First-principles data

a collision-limit estimate on PBE0-D3(BJ) with Lindemann falloff gives the gas-phase reaction Al(CH3)Br2 → Al(CH3)Br + Br (remark: not checked against measurements) a log k upper limit (base 10, k in s⁻¹) at 300 °C and 100 Pa N₂ of -20.5. a collision-limit estimate on CCSD(T)//PBE0-D3(BJ) with Lindemann falloff predicts that the gas-phase reaction CH2CCCCH2 → CH2CCCCH + H (remark: not checked against measurements) has a log k upper limit (base 10, k in s⁻¹) at 300 °C and 100 Pa N₂ of -13.6. a collision-limit estimate on CCSD(T)//PBE0-D3(BJ) with Lindemann falloff gives the gas-phase reaction Ir(Me-amd)(CO)2 → Ir(CO)2 + Me-amd (Me-amd: N,N'-dimethylacetamidinate) (remark: not checked against measurements; spin-orbit coupling is treated only roughly; the program warned about an electronic state) a log k upper limit (base 10, k in s⁻¹) at 300 °C and 100 Pa N₂ of -21.3. a collision-limit estimate on CCSD(T)//PBE0-D3(BJ) with Lindemann falloff gives the gas-phase reaction Ir(EtCp)(chd) → Ir(cyclo[C(CH2)CHCHCHCH])(chd) + CH3 (chd: 1,3-cyclohexadiene) (remark: not checked against measurements) a log k upper limit (base 10, k in s⁻¹) at 300 °C and 100 Pa N₂ of -11.6. a collision-limit estimate on CCSD(T)//PBE0-D3(BJ) with Lindemann falloff gives the gas-phase reaction Al(CH3)3 → Al(CH3)2 + CH3 (remark: not checked against measurements) a log k upper limit (base 10, k in s⁻¹) at 300 °C and 100 Pa N₂ of -13.7. a collision-limit estimate on ωB97M(2)//PBE0-D3(BJ) with Lindemann falloff gives the gas-phase reaction MoOI2 → MoOI + I (remark: not checked against measurements) a log k upper limit (base 10, k in s⁻¹) at 300 °C and 100 Pa N₂ of -15.0. a collision-limit estimate on PBE0-D3(BJ) with Lindemann falloff gives the gas-phase reaction Mo((CH3)3CN)2Cl2 → Mo((CH3)3CN)2Cl + Cl (remark: not checked against measurements) a log k upper limit (base 10, k in s⁻¹) at 300 °C and 100 Pa N₂ of -19.6. a collision-limit estimate on r2SCAN-D4//PBE0-D3(BJ) with Lindemann falloff gives the gas-phase reaction SiF3N(CH3)2 → SiF3NCH3 + CH3 (remark: not checked against measurements) a log k upper limit (base 10, k in s⁻¹) at 300 °C and 100 Pa N₂ of -11.0. transition-state theory on PBE0-D3(BJ) with Lindemann falloff gives the gas-phase reaction Al(iPr-amd)(CH3)2 → Al(CH3)3 + CH3CH(CH3)NCNCH(CH3)CH3 (iPr-amd: N,N'-diisopropylacetamidinate) (remark: the same calculation in ωB97M-V missed its lab check on main-group rates; the saddle lies below the separated products; a bond opens before this saddle, over an unknown barrier) a log k upper limit (base 10, k in s⁻¹) at 300 °C and 100 Pa N₂ of -9.0. a collision-limit estimate on ωB97M(2)//PBE0-D3(BJ) with Lindemann falloff predicts that the gas-phase reaction RhF3 → RhF2 + F (remark: not checked against measurements) has a log k upper limit (base 10, k in s⁻¹) at 300 °C and 100 Pa N₂ of -10.0. a collision-limit estimate on r2SCAN-D4//PBE0-D3(BJ) with Lindemann falloff predicts that the gas-phase reaction SiCl3OCH(CH2N(CH3)2)(CH3) → SiCl3OCH(CH2NCH3)(CH3) + CH3 (remark: not checked against measurements) has a log k upper limit (base 10, k in s⁻¹) at 300 °C and 100 Pa N₂ of -6.1. a collision-limit estimate on ωB97M(2)//PBE0-D3(BJ) with Lindemann falloff gives the gas-phase reaction CoCp(CO)2 → Co(CO)2 + Cp (remark: not checked against measurements; far from the other functionals) a log k upper limit (base 10, k in s⁻¹) at 300 °C and 100 Pa N₂ of -23.6. a collision-limit estimate on ωB97M(2)//PBE0-D3(BJ) with Lindemann falloff gives the gas-phase reaction SiH3Br → SiH2Br + H (remark: not checked against measurements) a log k upper limit (base 10, k in s⁻¹) at 300 °C and 100 Pa N₂ of -20.6. a collision-limit estimate on ωB97M(2)//PBE0-D3(BJ) with Lindemann falloff predicts that the gas-phase reaction RhCl(PF3)2 → Rh(PF3)2 + Cl (remark: not checked against measurements) has a log k upper limit (base 10, k in s⁻¹) at 300 °C and 100 Pa N₂ of -16.0. a collision-limit estimate on ωB97M-V//PBE0-D3(BJ) with Lindemann falloff predicts that the gas-phase reaction MoCp2Cl2 → MoCpCl2 + Cp (remark: not checked against measurements; unsure, as CCSD(T) disagrees; the products need a change of spin) has a log k upper limit (base 10, k in s⁻¹) at 300 °C and 100 Pa N₂ of -0.6. a collision-limit estimate on PBE0-D3(BJ) with Lindemann falloff predicts that the gas-phase reaction cyclo[CH2CH2CH2CHCH] → cyclo[CH2CHCH2CHCH] + H (remark: not checked against measurements) has a log k upper limit (base 10, k in s⁻¹) at 300 °C and 100 Pa N₂ of -18.3. a collision-limit estimate on PBE0-D3(BJ) with Lindemann falloff gives the gas-phase reaction N(CH3)3 → N(CH3)2 + CH3 (remark: not checked against measurements) a log k upper limit (base 10, k in s⁻¹) at 300 °C and 100 Pa N₂ of -9.0. a collision-limit estimate on ωB97M-V//PBE0-D3(BJ) with Lindemann falloff predicts that the gas-phase reaction BHBr2 → BHBr + Br (remark: not checked against measurements) has a log k upper limit (base 10, k in s⁻¹) at 300 °C and 100 Pa N₂ of -26.2. a collision-limit estimate on ωB97M-V//PBE0-D3(BJ) with Lindemann falloff gives the gas-phase reaction CH3C(CH3)NC(CH3)O → CH3C(CH3)NCO + CH3 (remark: not checked against measurements) a log k upper limit (base 10, k in s⁻¹) at 300 °C and 100 Pa N₂ of -9.4. a collision-limit estimate on ωB97M-V//PBE0-D3(BJ) with Lindemann falloff predicts that the gas-phase reaction Ru(EtCp)2 → Ru(cyclo[C(CH2)CHCHCHCH])(EtCp) + CH3 (remark: not checked against measurements) has a log k upper limit (base 10, k in s⁻¹) at 300 °C and 100 Pa N₂ of -11.7. a collision-limit estimate on PBE0-D3(BJ) with Lindemann falloff gives the gas-phase reaction TaI3 → TaI2 + I (remark: not checked against measurements; a ground state's spin is unsure) a log k upper limit (base 10, k in s⁻¹) at 300 °C and 100 Pa N₂ of -15.3. a collision-limit estimate on CCSD(T)//PBE0-D3(BJ) with Lindemann falloff gives the gas-phase reaction Al(CH3CH(CH2)CH3)2Cp → Al(CH3CH(CH2)CH3)Cp + CH3CH(CH2)CH3 (remark: not checked against measurements) a log k upper limit (base 10, k in s⁻¹) at 300 °C and 100 Pa N₂ of -7.6. a collision-limit estimate on ωB97M-V//PBE0-D3(BJ) with Lindemann falloff gives the gas-phase reaction MoOF3 → MoF3 + O (remark: not checked against measurements) a log k upper limit (base 10, k in s⁻¹) at 300 °C and 100 Pa N₂ of -35.0. a collision-limit estimate on CCSD(T)//PBE0-D3(BJ) with Lindemann falloff predicts that the gas-phase reaction Nb((CH3)3CN)(N(CH3)2)3 → Nb((CH3)3CN)(N(CH3)2)2 + N(CH3)2 (remark: not checked against measurements) has a log k upper limit (base 10, k in s⁻¹) at 300 °C and 100 Pa N₂ of -11.9. a collision-limit estimate on CCSD(T)//PBE0-D3(BJ) with Lindemann falloff predicts that the gas-phase reaction Al(N(CH3)2)2(acac) → Al(N(CH3)2)(CH3N)(acac) + CH3 (acac: acetylacetonate) (remark: not checked against measurements) has a log k upper limit (base 10, k in s⁻¹) at 300 °C and 100 Pa N₂ of -13.1. a collision-limit estimate on PBE0-D3(BJ) with Lindemann falloff predicts that the gas-phase reaction Zn(C2H5)Cl → Zn(C2H5) + Cl (remark: not checked against measurements) has a log k upper limit (base 10, k in s⁻¹) at 300 °C and 100 Pa N₂ of -23.6. a collision-limit estimate on PBE0-D3(BJ) with Lindemann falloff gives the gas-phase reaction NH2CH2CH2NH2 → CH2CH2NH2 + NH2 (remark: not checked against measurements) a log k upper limit (base 10, k in s⁻¹) at 300 °C and 100 Pa N₂ of -12.9. a collision-limit estimate on r2SCAN-D4//PBE0-D3(BJ) with Lindemann falloff predicts that the gas-phase reaction SiH4 → SiH3 + H (remark: not checked against measurements) has a log k upper limit (base 10, k in s⁻¹) at 300 °C and 100 Pa N₂ of -19.8. a collision-limit estimate on PBE0-D3(BJ) with Lindemann falloff gives the gas-phase reaction WO2Cl → WOCl + O (remark: not checked against measurements) a log k upper limit (base 10, k in s⁻¹) at 300 °C and 100 Pa N₂ of -45.9. a collision-limit estimate on CCSD(T)//PBE0-D3(BJ) with Lindemann falloff predicts that the gas-phase reaction SiH3F → SiH2F + H (remark: not checked against measurements) has a log k upper limit (base 10, k in s⁻¹) at 300 °C and 100 Pa N₂ of -21.8. a collision-limit estimate on r2SCAN-D4//PBE0-D3(BJ) with Lindemann falloff gives the gas-phase reaction Ti(CH3)2Cp2 → Ti(CH3)Cp2 + CH3 (remark: not checked against measurements) a log k upper limit (base 10, k in s⁻¹) at 300 °C and 100 Pa N₂ of 3.7. a collision-limit estimate on PBE0-D3(BJ) with Lindemann falloff gives the gas-phase reaction Sc(acac)3 → Sc(acac)2 + acac (acac: acetylacetonate) (remark: not checked against measurements) a log k upper limit (base 10, k in s⁻¹) at 300 °C and 100 Pa N₂ of -19.1.